{"formula": "hexagonal yttrium oxide carbodiimide", "sg": "P63/mmc, #194", "xc": "DFT-r2SCAN", "formation energy [eV atom⁻¹]": -2.4}